[rev-vdW-DF2] bare (0001)-oriented ruthenium surface, ordered monolayer of the alkyne C20H38 (R-C≡CH → RCC* + ½ H2, R = octadecyl), surface density 4.54 molecules per nm², 2 in each cell (remark: not checked against measurements): reaction energy per molecule (from the uncoated surface and the gas, negative if favourable) = -3.96 eV, reaction energy per area (from the uncoated surface and the gas, negative if favourable) = -17.9 eV/nm², work function of the uncoated surface = 5.37 eV
[rev-vdW-DF2] bare m-HfO2(-111) surface, ordered monolayer of the amine C12H27N (R-NH2 → RNH2*, R = dodecyl), surface density 2.29 molecules per nm², 1 in each cell (remark: not checked against measurements): reaction energy per molecule (from the uncoated surface and the gas, negative if favourable) = -2.33 eV, reaction energy per area (from the uncoated surface and the gas, negative if favourable) = -5.3 eV/nm²
[optB88-vdW on rev-vdW-DF2 geometries] bare rutile SnO2(110), ordered monolayer of the thiol C12H26S (R-SH → RS* + H*, R = dodecyl, H* on a surface anion), surface density 2.33 molecules per nm², 1 in each cell (remark: not checked against measurements; sensitive to the slab's thickness): reaction energy per molecule (from the uncoated surface and the gas, negative if favourable) = -3.31 eV
[optB88-vdW on rev-vdW-DF2 geometries] bare (110)-oriented tungsten surface, ordered monolayer of the thiol C7H8S (R-SH → RS* + ½ H2, R = benzyl), surface density 4.04 molecules per nm², 2 in each cell (remark: not checked against measurements): reaction energy per molecule (from the uncoated surface and the gas, negative if favourable) = -2.89 eV
[BEEF-vdW on rev-vdW-DF2 geometries] unfunctionalized Cu2O(111), ordered monolayer of the alcohol C12H26O (R-OH → RO* + H*, R = dodecyl, H* on a surface anion), surface density 3.23 molecules per nm², 1 in each cell (remark: not checked against measurements; a non-stoichiometric surface may be more stable; protons moved, so the layer isn't quite the equation's product; includes a rearrangement of the surface): reaction energy per molecule (from the uncoated surface and the gas, negative if favourable) = -1.80 eV
[optB88-vdW on rev-vdW-DF2 geometries] TiO2 (anatase, (101) surface, no adsorbates), ordered monolayer of the amine C6H7N (R-NH2 → RNH2*, R = phenyl), surface density 3.45 molecules per nm², 2 in each cell (remark: not checked against measurements): reaction energy per molecule (from the uncoated surface and the gas, negative if favourable) = -1.58 eV
[r2SCAN+rVV10 on rev-vdW-DF2 geometries] bare Cu(100), ordered monolayer of the alkyne C10H18 (R-C≡CH → RCC* + ½ H2, R = octyl), 4.51 molecules per nm², 2 per cell (remark: not checked against measurements): reaction energy per molecule (from the uncoated surface and the gas, negative if favourable) = -1.96 eV, work function of the uncoated surface = 4.65 eV
[rev-vdW-DF2] bare (110)-oriented molybdenum surface, ordered monolayer of the carboxylic acid C12H24O3 (R-COOH → RCOO* + ½ H2, R = 11-hydroxyundecyl), surface density 4.77 molecules per nm², 1 in each cell (remark: not checked against measurements; a carboxylate has bent over, and binds through its carbon too): reaction energy per molecule (from the uncoated surface and the gas, negative if favourable) = -3.16 eV, reaction energy per area (from the uncoated surface and the gas, negative if favourable) = -15.1 eV/nm²
[optB88-vdW on rev-vdW-DF2 geometries] clean alpha-Al2O3 (0001), ordered monolayer of the carboxylic acid C9H18O2 (R-COOH → RCOO* + H*, R = octyl, H* on a surface anion), surface density 5.11 molecules per nm², 1 in each cell (remark: not checked against measurements): reaction energy per molecule (from the uncoated surface and the gas, negative if favourable) = -3.15 eV
[rev-vdW-DF2] bare (111)-oriented silver surface, ordered monolayer of the thiol C12H26S (R-SH → RS* + ½ H2, R = dodecyl), surface density 5.56 molecules per nm², 2 in each cell (remark: not checked against measurements; without the metal adatoms that real thiolates bind): reaction energy per molecule (from the uncoated surface and the gas, negative if favourable) = -1.62 eV, reaction energy per area (from the uncoated surface and the gas, negative if favourable) = -9.0 eV/nm²
[r2SCAN+rVV10 on rev-vdW-DF2 geometries] bare (111)-oriented gold surface, ordered monolayer of the carboxylic acid C5H10O2 (R-COOH → RCOO* + ½ H2, R = butyl), surface density 5.49 molecules per nm², 2 in each cell (remark: not checked against measurements; without the herringbone reconstruction): reaction energy per molecule (from the uncoated surface and the gas, negative if favourable) = -0.15 eV, work function of the uncoated surface = 5.28 eV
[optB88-vdW on rev-vdW-DF2 geometries] α-quartz SiO2(0001) slab with a geminal hydroxyl coverage of 9.7 OH/nm², ordered monolayer of the silanetriol C11H26O4Si (O-H* + R-Si(OH)3 → O-Si(OH)2R* + H2O, R = 11-hydroxyundecyl), surface density 3.25 molecules per nm², 2 in each cell (remark: not checked against measurements; the silanes aren't cross-linked; includes a rearrangement of the surface): reaction energy per molecule (from the uncoated surface and the gas, negative if favourable) = -1.75 eV
[rev-vdW-DF2] bare m-WO3(001) surface, ordered monolayer of the alcohol C10H5F17O (R-OH → RO* + H*, R = 1H,1H,2H,2H-perfluorodecyl, H* on a surface anion), surface density 1.84 molecules per nm², 1 in each cell (remark: not checked against measurements; protons moved, so the layer isn't quite the equation's product): reaction energy per molecule (from the uncoated surface and the gas, negative if favourable) = -1.85 eV, reaction energy per area (from the uncoated surface and the gas, negative if favourable) = -3.4 eV/nm²
[r2SCAN+rVV10 on rev-vdW-DF2 geometries] H-terminated Si(111) (one H per surface Si atom), ordered monolayer of the alkyne C8H6 (Si-H* + R-C≡CH → Si-CH=CHR*, R = phenyl), surface density 3.13 molecules per nm², 2 in each cell (remark: not checked against measurements): reaction energy per molecule (from the uncoated surface and the gas, negative if favourable) = -2.47 eV
[BEEF-vdW on rev-vdW-DF2 geometries] bare (110)-oriented tantalum surface, ordered monolayer of the phosphonic acid C10H6F17O3P (R-PO(OH)2 → RPO3H* + ½ H2, R = 1H,1H,2H,2H-perfluorodecyl), surface density 2.61 molecules per nm², 1 in each cell (remark: not checked against measurements): reaction energy per molecule (from the uncoated surface and the gas, negative if favourable) = -3.40 eV, work function of the uncoated surface = 5.01 eV
[optB88-vdW on rev-vdW-DF2 geometries] bare (111)-oriented rhodium surface, ordered monolayer of the thiol C12H26S (R-SH → RS* + ½ H2, R = dodecyl), surface density 4.6 molecules per nm², 2 in each cell (remark: not checked against measurements): reaction energy per molecule (from the uncoated surface and the gas, negative if favourable) = -3.27 eV
[BEEF-vdW on rev-vdW-DF2 geometries] bare (0001)-oriented cobalt surface, ordered monolayer of the phosphonic acid C12H27O3P (R-PO(OH)2 → RPO3* + H2, R = dodecyl), surface density 3.17 molecules per nm², 1 in each cell (remark: not checked against measurements): reaction energy per molecule (from the uncoated surface and the gas, negative if favourable) = -1.48 eV, work function of the uncoated surface = 5.14 eV
[r2SCAN+rVV10 on rev-vdW-DF2 geometries] β-Si3N4(0001) terminated with 6.0 OH nm⁻² and 6.0 NH nm⁻², ordered monolayer of the silanetriol C12H28O3Si (O-H* + R-Si(OH)3 → O-Si(OH)2R* + H2O, R = dodecyl), surface density 4 molecules per nm², 2 in each cell (remark: not checked against measurements; the silanes aren't cross-linked): reaction energy per molecule (from the uncoated surface and the gas, negative if favourable) = -1.24 eV